First-principles data

Within DFT-r2SCAN, Zr5BrCl3 in P3m1 is found to have a plasma frequency along a of 2.11 eV, a plasma frequency along b of 2.11 eV and a plasma frequency along c of 0.00 eV. Within r2SCAN+rVV10, Ca5AsS4 in I4/m is found to have a plasma frequency along a of 0.92 eV, a plasma frequency along b of 0.92 eV, a plasma frequency along c of 1.91 eV and a highest plasma frequency of any direction of 1.91 eV. the sodium indium fluoride Na3In5F12 in Im-3 was studied in r2SCAN+rVV10, where its plasma frequency along a equals 2.43 eV, its plasma frequency along b equals 2.43 eV, its plasma frequency along c equals 2.43 eV and its highest plasma frequency of any direction equals 2.43 eV. Within r2SCAN+rVV10, the zirconium tantalum sulfide ZrTa2S6 in C2/m is found to have a plasma frequency along a of 3.98 eV, a plasma frequency along b of 4.78 eV, a plasma frequency along c of 1.22 eV and a highest plasma frequency of any direction of 4.78 eV. Within r2SCAN+rVV10, SrCaAlGeO6 in F-43m is found to have a plasma frequency along a of 2.47 eV, a plasma frequency along b of 2.47 eV, a plasma frequency along c of 2.47 eV and a highest plasma frequency of any direction of 2.47 eV. Within r2SCAN+rVV10, the bismuth tantalum selenide BiTaSe2 in P-6m2 is found to have a plasma frequency along a of 5.94 eV, a plasma frequency along b of 5.94 eV, a plasma frequency along c of 1.62 eV and a highest plasma frequency of any direction of 5.94 eV. the bismuth palladium telluride BiPd3Te2 in P63/mmc was studied in r2SCAN+rVV10, where its plasma frequency along a equals 5.02 eV, its plasma frequency along b equals 5.02 eV, its plasma frequency along c equals 5.16 eV and its highest plasma frequency of any direction equals 5.16 eV. the copper sulfide Cu4S5 in I-42m was studied in r2SCAN+rVV10, where its plasma frequency along a equals 2.03 eV, its plasma frequency along b equals 2.03 eV, its plasma frequency along c equals 2.37 eV and its highest plasma frequency of any direction equals 2.37 eV. Ag3Sn intermetallic in I4/mmm was studied in r2SCAN+rVV10, where its plasma frequency along a equals 7.30 eV, its plasma frequency along b equals 7.30 eV, its plasma frequency along c equals 6.54 eV and its highest plasma frequency of any direction equals 7.30 eV. Within r2SCAN+rVV10, the barium nitride Ba3N in P63/mcm is found to have a plasma frequency along a of 2.84 eV, a plasma frequency along b of 2.84 eV, a plasma frequency along c of 1.98 eV and a highest plasma frequency of any direction of 2.84 eV. KBa3Hf2Nb2O12 in P-4m2 was studied in r2SCAN+rVV10, where its plasma frequency along a equals 2.54 eV, its plasma frequency along b equals 2.54 eV, its plasma frequency along c equals 2.50 eV and its highest plasma frequency of any direction equals 2.54 eV. Within r2SCAN+rVV10, the gallium tin germanide GaSn2Ge2 in I-4 is found to have a plasma frequency along a of 7.35 eV, a plasma frequency along b of 7.35 eV, a plasma frequency along c of 7.85 eV and a highest plasma frequency of any direction of 7.85 eV.